dissociation of adsorbed SiH2Cl into adsorbed SiH2 and Cl on Rh(211) by harmonic transition-state theory on optB88-vdW//rev-vdW-DF2 (remark: the same calculation in rev-vdW-DF2 missed its lab check on barriers) => log10 kb (s⁻¹ per site, unit coverages) at 300 °C 6.4
Mg + Sr system (two neutral atoms in free space), lowest state found, head-on (180° c.m. scattering), c.m. energies by scalar-relativistic CCSD(T) (remark: not checked against measurements; less sure, as one determinant describes the pair poorly) => internuclear separation at closest approach for E = 10 eV 1.750 Å, internuclear separation at closest approach for E = 30 eV 1.360 Å
antipolar orthorhombic (Pbca) ZrO2 with Sr on 3.12% of the cation sites and compensating vacancies on 1.56% of the O sites, clamped to the polar phase's (001) plane at -2% biaxial strain, in its own lowest orientation, one quasi-random Zr31SrO63 cell by DFT (r2SCAN) (remark: not checked against measurements) => pseudocubic lattice parameter, shortest axis 4.976 Å, intermediate pseudocubic lattice parameter 5.191 Å, maximum pseudocubic lattice parameter 5.295 Å
Co + Ag system (two neutral atoms in free space), pair energy minus the sum of the isolated-atom energies, lowest state found by scalar-relativistic r2SCAN (remark: not checked against measurements; r2SCAN's free Co atom has a configuration that isn't the lowest in CCSD(T)) => two-body interaction energy at 1.6 Å separation 7.967 eV, two-body interaction energy at 1.8 Å separation 1.879 eV, two-body interaction energy at 2 Å separation -0.603 eV, two-body interaction energy at 2.2 Å separation -1.497 eV
TiCl4 + Si2H6 → TiHCl3 + SiH3SiH2Cl (gas-phase ligand exchange) by PBE0-D3(BJ)//ωB97X-D3(BJ) (remark: not checked against measurements) => 298 K activation enthalpy for the singlet channel measured from the separated-reactant asymptote 107.1 kJ mol⁻¹
silanol-terminated SiO2 (α-cristobalite, (101) face) with 4.9 single ≡Si–OH sites per nm², N atom (in C12H30HfN3; bonded to 2 C and Hf; one of 3 alike) of the adsorbed product of the step O-H* + Hf(NEt2)4 → O-Hf(NEt2)3* + HNEt2, surface coverage 0.61 nm⁻² by HSE06 ΔSCF on r2SCAN+rVV10 geometries (remark: not checked against measurements; the product may have lower forms) => core-level N 1s binding-energy shift (relative to N bonded to 2 C and Hf in gaseous Hf(NEt2)4) 0.27 eV
amorphous oxide with a metal composition of In:Ga:Zn = 3:1:2, In atom (bonded to 5 O at 2.04 to 2.64 Å), sample 5, generated by quenching, no defect introduced by r2SCAN with semicore states (remark: such values missed their lab check, which had only other elements; a learned potential made the glass; the sign means little, as η is near 1) => ¹¹⁵In quadrupolar coupling constant C_Q 325 MHz
boron-doped zinc blende Al0.75Sc0.25N, 4.17 at.% on the cation sublattice, fully relaxed, single Al34Sc12B2N48 SQS by DFT (r2SCAN) (remark: not checked against measurements) => total energy relative to the wurtzite structure 91.2 meV per formula unit
As-doped 4H-SiC (P6₃mc, 0.781% of Si sites substituted, 3.8×10²⁰ cm⁻³), charge-neutral periodic doping, quasicubic site bonded to 4 carbon atoms, cell fixed to the undoped r2SCAN lattice, dopant site symmetry 3m, no spin-orbit interaction by TASK on r2SCAN geometries (remark: not checked against measurements; another form is close in energy, and other methods may prefer it) => EF relative to the CB edge (undoped host, rigid bands, equal number of added electrons) 0.245 eV, density of states at EF with the host bands unperturbed and EF shifted to give the same electron concentration 3e+21 per eV per cm³
amorphous InGaZnO4, O atom (neighbours Ga at 1.85 Å (which has 4 O), In at 2.09 Å (5 O), In at 2.23 Å (5 O); 2.83 Å from the defect) at an O vacancy (charge +2; the missing O was bonded to 3 In and 1 Ga; nearest metals In at 2.2 Å, Ga at 2.2 Å, In at 2.4 Å, In at 2.9 Å and Zn at 3.5 Å), 1 eV broadening, energy scale calibrated to ZnO's measured peak by r2SCAN with a full core hole (remark: such values missed their lab check; a learned potential made the glass) => O K-edge absorption threshold (taken at a cross-section of 0.25 Mb) 531.78 eV, normalized first moment of the O K-edge XAS spectrum over 528–548 eV 538.29 eV, X-ray absorption peak energy Ep (O K edge, 1st of 4 peaks) 533.4 eV, absorption peak position E_peak at the O K edge (peak 2 of 4) 536.1 eV, O K-edge XANES peak position (peak 3 of 4) 539.3 eV, energy of the 4th of 4 peaks in the oxygen K-edge X-ray absorption spectrum 543.6 eV
organosilicate glass (SiCOH) with CH2 as a quarter of its bridges (modelled as Si32C16O48H32), reaction Si-C + H2O → Si-OH + H-C of one molecule with one Si-C bond, at one 1.87 Å bond picked as typical, with the attacked Si bonded to 2 O and 2 C, and the leaving C to 2 H and 2 Si at angles of 108°, 108° and 120° to the bond by transition-state theory on r2SCAN+rVV10 (remark: not checked against measurements; the glass is a bond-switching model; no tunnelling or back reaction) => log10 of the pre-exponential factor in s⁻¹ at 900 °C, including the zero-point contribution 12.0
3-hexyne adsorbed on TiN(111), with a full layer of O in the places of the next N, coverage 0.68 per nm², intact by r2SCAN+rVV10 (remark: an idealized termination; a bond of the surface opens) => Bader charge on the adsorbate (net, positive for electron loss) 0.15 e, change in surface work function due to the adsorbate -1.58 eV
orthorhombic HfO2 (Pca21), P_Hf by DFT (r2SCAN) => net atomic charge of P from Bader analysis, defect charge state +1 3.85 e, net atomic charge of P from Bader analysis, defect charge state -1 2.30 e
amorphous In-Ga-O with In:Ga = 3:1, O atom (neighbours Ga at 1.86 Å (which has 4 O), In at 2.13 Å (5 O), In at 2.21 Å (5 O); 2.43 Å from the defect) at an O vacancy (charge +2; the missing O was bonded to 3 In and 1 Ga; nearest metals In at 2.2 Å, Ga at 2.3 Å, In at 2.3 Å, In at 2.8 Å and Ga at 3.1 Å) by DFT (r2SCAN) (remark: such values missed their lab check; a learned potential made the glass; the sign means little, as η is near 1) => oxygen-17 quadrupolar coupling C_Q -4.55 MHz, asymmetry parameter of the nuclear quadrupole interaction 0.97
H-terminated Ge(100)-(2×1) (one H per dimer atom), etch step (*Ge)2(*GeH)GeH + H2(g) → (*Ge)(*GeH)GeH2 + *GeH (H2 breaking the Ge-Ge back bond), A_cell = 1.28 nm² by r2SCAN+rVV10 => length of the new Ge-H bond in the product (shorter of two) 1.53 Å, length of the new Ge-H bond in the product (longer of two) 1.53 Å
aqueous ligand exchange reaction [HfF4(OH)2]²⁻ + HF → [HfF5(OH)]²⁻ + H2O by r2SCAN-D4/SMD//B3LYP-D4 with no outer waters (remark: not checked against measurements, and ωB97M-V/SMD's mean absolute error on binding constants is 8.1 log units) => log Keq at 25 °C 12.1